Simulation summary

## amorphous InGaZnO4 of low density (4.75 g/cm³), O atom (bonded to 1 In and 3 Zn at 1.98 to 2.14 Å), defect-free, quenched sample 8
LAK on r²SCAN geometries results
remark: such values missed their lab check; a learned potential made the glass
NQCC C_Q for ¹⁷O: 3.16 MHz